First-principles data

r²SCAN+rVV10 on r²SCAN geometries gives cleavage along the (0001) plane of Ga<sub>2</sub>O<sub>3</sub> (R-3c) (corundum structure, cleaved between layers 0.60 Å apart, both surfaces Ga-terminated) (remark: not checked against measurements) a relaxed cleavage energy (sum over both faces, 1×1 cell) of 2.92 J/m2, an ideal work of separation W<sub>sep</sub> to create two unrelaxed surfaces of 5.82 J/m2 and a rigid-block cohesive strength estimated at the separation of maximum traction in r2SCAN of 39.9 GPa.
HSE06 on r²SCAN geometries predicts that cleavage on the (01-11) plane of SiO2 (P3121) (α-quartz structure, with a stepped cut in a cell of 7.31 × 9.83 Å at 110°) (remark: not checked against measurements; the slab may have begun to change phase, so it may depend on the thickness; the clean faces are a reconstruction, which may need heat to form; may depend on the slab's thickness; the indices depend on the axes' setting, which may be turned 180° about c from the usual one) has a relaxed work of separation W<sub>sep</sub> for the lowest-energy structure found with r2SCAN (both surfaces combined) of 2.20 J/m2.